Compound & Case & Functional & Remark & Adsorption energy before reaction, E(adsorbed) − E(separated) [eV] & Reaction energy after desorption of the gaseous product, relative to the separated reactants [eV] & Energy of reaction from isolated reactants to adsorbed products, before any product desorbs [eV] & Desorption energy of the gaseous product [eV] \\
\hline
Ge(100)-(2×1):OH,H with one OH and one H per dimer and the OH groups aligned along one side of the row & reaction O-H* + WF6 → O-WF5* + HF (first ligand exchange), 1.28 nm² slab cell & HSE06-D3(BJ)//r2SCAN+rVV10 with a ωB97M-V cluster correction & not checked against measurements & -0.93 & -0.82 & -1.38 & 0.56 \\